Simulation summary

rev-vdW-DF2 predicts that an ordered monolayer of the carboxylic acid C13H23F3O2 (R-COOH → RCOO* + H*, R = 12,12,12-trifluorododecyl, H* on a surface anion) on uncoated Cu2O(111) substrate (2-molecule cell, 2.15 molecules/nm²) (remark: not checked against measurements; a non-stoichiometric surface may be more stable; protons moved, so the layer isn't quite the equation's product; includes a rearrangement of the surface) has a ΔE_rxn per molecule (vs uncoated surface + gas, negative if favourable) of -2.24 eV and a ΔE_rxn per unit area (vs uncoated surface + gas, negative if exothermic) of -4.8 eV/nm².

harmonic transition-state theory on optB88-vdW//rev-vdW-DF2 gives the reaction cyclo[C(CH2CH3)(Si)CHCHCHCH]* → (EtCp)* + Si* on Si-terminated CoSi2(111) (remark: the same calculation in rev-vdW-DF2 missed its lab check on barriers) a lg(k_fwd/s⁻¹) at 200 °C of 5.1, a lg(k_fwd/s⁻¹) at 300 °C of 6.5, a lg(k_fwd/s⁻¹) at 400 °C of 7.4 and a log10 of the reverse rate constant in s⁻¹ at 300 °C, per site at unit coverages of 7.6.

LAK on r²SCAN geometries predicts that an In atom (neighbours O at 2.10, 2.12, 2.13 and 2.14 Å; nearest metal Zn at 3.22 Å; 2.0 Å from the defect) with the most spin in its sphere at an O vacancy (charge +1; the missing O was bonded to 2 In and 2 Zn; nearest metals Zn at 1.9 Å, In at 2.0 Å, In at 2.1 Å, Zn at 2.3 Å and Zn at 3.1 Å) in a-InZnO (In:Zn = 1:1) (remark: not checked against measurements; a learned potential made the glass; it may ionize in a larger cell; the isotropic part lacks core polarization; this form is never the stable one in HSE06) has a ¹¹⁵In isotropic hyperfine coupling constant of 1072 MHz, a principal ¹¹⁵In hyperfine coupling constant of least magnitude of 1029 MHz, a ¹¹⁵In A-tensor principal value (middle by absolute value) of 1030 MHz and a ¹¹⁵In hyperfine coupling tensor principal component (largest in magnitude) of 1155 MHz.

PBEsol predicts that wurtzite GaN containing 8.33 at.% iron relative to total cations (single-domain, fully relaxed Ga44Fe4N48 supercell, one special quasi-random structure) (remark: not checked against measurements; the gap is narrow, which makes responses unsure) has a piezoelectric modulus e33 of 0.75 C/m², a piezoelectric modulus e31 of -0.42 C/m², a piezoelectric modulus e15 of -0.26 C/m² and an e31,f piezoelectric coefficient of a substrate-clamped film of -0.62 C/m².

r²SCAN predicts that a free-standing 0.27 nm thick (11-20) film of Ru in P63/mmc (2 atomic layers, 300 K, current along [0001]) (remark: not checked against measurements; magnetic here, unlike the bulk, perhaps spuriously; functionals differ widely on its moments) has a ballistic conductance per unit width at E − EF = -0.2 eV of 3.61 G₀/nm, a ballistic conductance per unit width at E − EF = -0.1 eV of 3.45 G₀/nm, a ballistic conductance per unit width at E − EF = +0.1 eV of 3.69 G₀/nm and a ballistic conductance per unit width at E − EF = +0.2 eV of 4.40 G₀/nm.

RPBE gives S at the Σ3(111)[1-10] coherent twin boundary in fcc Ir (segregant areal density 1.3 nm^-2) (remark: the same calculation in r2SCAN missed its lab check) an impurity segregation energy at its preferred segregation site, relative to its preferred site in bulk iridium (negative if bound) of -0.19 eV.

transition-state theory on rev-vdW-DF2//r²SCAN+rVV10 gives the reaction O-[C8H11O2Si]* + MoO2Cl2 → O-MoOCl2(O[C8H11O2Si])* at a full inhibitor layer of trimethoxy(phenyl)silane (bound by SiPh(OMe)3 + H* → SiC8H11O2* + CH4O; 2.1 per nm²), less one molecule per cell, on amorphous SiO2 with 4.1 OH per nm² (1.45 nm² cell, gas at 10 Pa) (remark: not checked against measurements; one patch of a glass that a learned potential made; the product can fall back, so it assumes a further step that takes 1 s; the reference layer relaxed to a lower form; the slab has a lower form; with estimated vibrations) a log₁₀ of the net reaction rate per surface site (s⁻¹) at 250 °C, side reactions ignored of -13.9, a log₁₀ of the net reaction rate per surface site (s⁻¹) at 400 °C, side reactions ignored of -13.9 and a log₁₀ of the net reaction rate per surface site (s⁻¹) at 550 °C, side reactions ignored of -13.8.

rev-vdW-DF2 gives an adsorbate layer of CH3C on Al3Ti(110) with Al termination (in-plane cell area 1.4 nm²) (remark: not checked against measurements) a mean reaction energy per adsorbate for forming the adlayer from CH4(g) and H2(g), at 0.7 nm⁻² of 1.90 eV, a mean reaction energy per adsorbate for forming the adlayer from CH4(g) and H2(g), at 2.9 nm⁻² of 1.94 eV, a mean reaction energy per adsorbate for forming the adlayer from CH4(g) and H2(g), at 4.3 nm⁻² of 2.00 eV and a mean reaction energy per adsorbate for forming the adlayer from CH4(g) and H2(g), at 5.0 nm⁻² of 2.06 eV.

a collision-limit estimate on PBE0-D3(BJ) with Lindemann falloff predicts that the gas-phase reaction Al(iPr-amd)Cl2 → Al(iPr-amd)Cl + Cl (iPr-amd: N,N'-diisopropylacetamidinate) (remark: not checked against measurements) has an upper-limit log10 k (k in s⁻¹) at 300 °C with 100 Pa of N2 as bath gas of -29.4.

r²SCAN gives P on the Al site in α-alumina (N↑ − N↓ equivalent to 0 μB at q = -2 and 1 μB at q = -3) (remark: one charge is never the lowest (negative U); such barriers missed their lab check, and real ones can be far lower) a classical activation energy for electron capture at charge -2, from the CC diagram of 0.29 eV.

rev-vdW-DF2 predicts that Rh(Me-amd)(CO) adsorbed on Si-terminated MnP-type RhSi(011) (axes b < a < c) (Me-amd: N,N'-dimethylacetamidinate) has a net atoms-in-molecules (AIM) charge of the adsorbate of -0.85 e, an adsorption-induced work function shift Δφ for a surface area of 1.58 nm² per adsorbate of -0.79 eV and a wavenumber of the stiffest harmonic adsorbate mode of 3082 1/cm.

r²SCAN on r²SCAN+rVV10 geometries gives a surface Si atom (bonded to 3 Si, and to N of the adsorbate; 0.4 Å below the adsorbate-free surface's top heavy atom; one of 2 alike) beside intact adsorbed HfCp(NMe2)3 on clean Si(100)-p(2×2) surface with asymmetric dimers (adsorbed at an areal density of 0.85/nm²) (remark: partly dissociated, with a bond stretched by over 18%) an atoms-in-molecules (AIM) charge on Si in the ground state of 0.39 e, a Bader charge on Si in the core-hole state, including the charge of the hole of -0.53 e and an initial-state Si 2p3/2 CLS range over like atoms (max − min) of 0.08 eV.

CCSD(T)//ωB97X-D3(BJ) gives the gas-phase ion-pair formation e⁻ + mmp → CH3OCH2C(CH3)2⁺ + O⁻ + e⁻ (parent molecule: 1-methoxy-2-methyl-2-propoxyl radical) (remark: not checked against measurements) a 0 K thermochemical threshold energy of 9.27 eV.

BEEF-vdW + harmonic transition-state theory on rescaled rev-vdW-DF2 geometries and vibrations predicts that inward transport of sulfur atoms at the (111)-oriented rhodium surface (starting at the energetically preferred surface site and ending at the preferred site in the first 2.15 Å below the surface, 1.8 S atoms/nm²) (remark: not checked against measurements; the saddle leads to a state with a displaced host atom) has a lg(k/s⁻¹) at 200 °C of -13.1, a lg(k/s⁻¹) at 300 °C of -8.6 and a lg(k/s⁻¹) at 400 °C of -5.5.

r²SCAN gives an O atom (bonded to 1 In and 2 Ga at 1.85 to 2.16 Å) in amorphous In-Ga-Zn-O (In:Ga:Zn = 2:2:1) (no defects, quench #1) (remark: such values missed their lab check; a learned potential made the glass) a ¹⁷O quadrupole coupling C_Q (eQV_zz/h) of 5.54 MHz and an asymmetry ηQ of the quadrupole coupling tensor of 0.06.

HSE06//r²SCAN+rVV10 predicts that the reaction OH(surface) + HF(g) → F(surface) + H2O(g) on a-HfO2 surface after ligand exchange of 6.7 OH/nm² by F, starting from 6.7 OH/nm² (surface area of 1.20 nm² per cell) (remark: not checked against measurements; a rebuilt layer, which a real surface needn't reach; one patch of a glass that a learned potential made) has an average reaction energy from zero to this coverage of -0.41 eV and a mean reaction energy between 5.0 nm⁻² and this coverage of -0.16 eV.

harmonic transition-state theory on RPBE//rev-vdW-DF2 gives the reaction Al(Cp)* → Al* + (Cp)* on Al-terminated θ-CuAl2(001) precovered with 10.9 Al per nm² (in-plane cell area 1.46 nm²) (remark: an adsorbed state may be short-lived) a log10 of the reverse rate constant in s⁻¹ at 300 °C, per site at unit coverages of 5.6.

rev-vdW-DF2 gives TiF2 adsorbed on Si-terminated C54-TiSi2(111) a d_min(Ti–Si), adsorbate Ti to surface Si of 2.64 Å, a shortest Ti(adsorbate)–Ti(surface) bond length of 2.97 Å and a longest Ti–F bond in the adsorbed species of 1.80 Å.

r²SCAN predicts that w-Zn0.67Mg0.33O with 8.33% Y and 4.17% compensating vacancies on the cation sublattice (σ = 0, Zn26Mg16Y4O48 SQS (one configuration), homogeneous P reversal, wurtzite → h-BN-like → inverted wurtzite) (remark: includes an atom's hop to another site) has a half the switched polarization along c of 78.2 μC/cm².

scalar-relativistic Hartree-Fock predicts that a single gas-phase pair of neutral Mn and W atoms (lowest-lying state found, measured from the free-atom dissociation limit) (remark: not checked against measurements; lacks spin-orbit coupling, which matters here) has an interatomic potential energy U(r) at r = 1.6 Å of 11.83 eV, an interatomic potential energy U(r) at r = 1.8 Å of 6.306 eV and an interatomic potential energy U(r) at r = 2 Å of 3.284 eV.

HSE06 predicts that a vacancy–Li defect pair (Va_Mg–Li_Mg) in rock-salt magnesium oxide (most stable configuration of each charge state) (remark: not checked against measurements) has a (-1/0) level relative to the valence band maximum of 1.25 eV, a d(ET − EV)/dp, 0/-1 level of -13 meV/GPa and a pressure dependence of the (0/-1) level depth below EC, d(EC − ET)/dP of 78 meV/GPa.

r²SCAN predicts that the midpoint of 1/3[1-100] slip on (0001) in random hcp Ru0.917Pt0.083 (neglecting segregation) (remark: not checked against measurements) has a GSFE of 886 mJ/m².

LC-ωPBE-D3(BJ)/SMD//B3LYP-D4 gives the oxidation of SiH2(OH)-Si(GeH3)3 (a cluster analogue of SiGe) at its Si-Si linkage by H2O2 in aqueous media (pathway other than the lowest located, oxidation via two or more elementary steps, 3 additional waters treated explicitly, 1 molar etchant) (remark: this method missed its lab check) an effective activation Gibbs energy at 25 °C (maximum rise above the lowest preceding minimum, reactants included) of 121.2 kJ/mol.

a collision-limit estimate on r²SCAN-D4//PBE0-D3(BJ) predicts that the gas-phase reaction HfF3Cl → HfF2Cl + F (remark: not checked against measurements) has a log10 of an upper bound on the high-pressure rate constant in s⁻¹ at 200 °C of -55.5, a log10 of an upper bound on the high-pressure rate constant in s⁻¹ at 300 °C of -42.8 and a log10 of an upper bound on the high-pressure rate constant in s⁻¹ at 400 °C of -33.9.